Compound; System; Theory; Remark; one-third of the trace of the ¹⁷O hyperfine tensor [MHz]; Principal ¹⁷O hyperfine coupling constant of smallest magnitude [MHz]; Principal value of A(¹⁷O) with the second-largest magnitude [MHz]; Largest-magnitude principal value of the ¹⁷O hyperfine tensor [MHz]
amorphous-phase InGaZnO4; "O atom (neighbours Ga at 1.85 Å (which has 3 O), Zn at 1.91 Å (3 O), Zn at 1.98 Å (4 O); 2.87 Å from the defect) at an O vacancy holding one H (charge 0; as H on metal; the missing O was bonded to 2 Ga and 2 Zn; nearest metals Zn at 1.7 Å, Zn at 2.0 Å, Ga at 2.2 Å, Ga at 2.4 Å and Zn at 3.4 Å)"; r²SCAN; "not checked against measurements; a learned potential made the glass; this form is never the stable one in HSE06"; -49.5; -37.9; -38.2; -72.3
amorphous In-Ga-Zn-O (In:Ga:Zn = 1:1:2); "O atom (neighbours Ga at 1.82 Å (which has 3 O), Zn at 1.96 Å (4 O), In at 2.02 Å (4 O); 2.8 Å from the defect) at an O vacancy with one H 2.2 Å away (charge 0; as H on metal; the missing O was bonded to 2 Ga and 1 Zn; the metals nearest to the vacant site are Ga at 1.9 Å, Zn at 2.5 Å, Ga at 2.7 Å, Zn at 3.1 Å and Zn at 3.2 Å)"; LAK on r2SCAN geometries; "not checked against measurements; a learned potential made the glass; this form is never the stable one in HSE06"; -45.3; -34.6; -35.5; -65.9
amorphous Ga-Zn-O with Ga:Zn = 1:1; "O atom (neighbours Ga at 1.91 Å (which has 4 O), Ga at 1.94 Å (4 O), Zn at 2.03 Å (4 O), Zn at 2.19 Å (3 O); 3.31 Å from the defect) at an O vacancy holding one H (charge 0; as H on metal; the missing O was bonded to 1 Ga and 3 Zn; nearest metals Zn at 1.7 Å, Zn at 2.0 Å, Ga at 2.2 Å, Zn at 2.7 Å and Zn at 3.0 Å)"; r²SCAN; "not checked against measurements; a learned potential made the glass; it may ionize in a larger cell; this form is never the stable one in HSE06"; -59.3; -52.3; -52.4; -73.4
amorphous In-Ga-O with In:Ga = 1:1; "O atom (neighbours Ga at 1.83 Å (which has 3 O), In at 2.10 Å (6 O), In at 2.45 Å (6 O); 2.99 Å from the defect) at an O vacancy (charge +1; the missing O was bonded to 1 In and 2 Ga; nearest metals Ga at 1.6 Å, In at 2.1 Å, Ga at 2.8 Å, In at 3.4 Å and Ga at 3.5 Å)"; LAK on r2SCAN geometries; "not checked against measurements; a learned potential made the glass"; -35.5; -20.5; -21.0; -65.1
amorphous-phase Ga2O3; "O atom (neighbours Ga at 1.85 Å (which has 2 O), Ga at 1.90 Å (5 O), Ga at 1.95 Å (6 O); 2.85 Å from the defect) at an O vacancy holding one H (charge 0; as H on metal; the missing O was bonded to 3 Ga; nearest metals Ga at 1.9 Å, Ga at 2.2 Å, Ga at 2.3 Å, Ga at 3.0 Å and Ga at 3.5 Å)"; r²SCAN; "not checked against measurements; a learned potential made the glass; this form is never the stable one in HSE06"; -93.0; -79.0; -79.0; -122